DFT results

melt-quenched amorphous S0.82As0.18 by r²SCAN+rVV10 (remark: a learned potential made the glass) => density 2.443 g/cm^3, E 10.7 GPa, average coordination number 2.17, average bond distance 2.168 Å, formation energy E_f 0.0216 eV per atom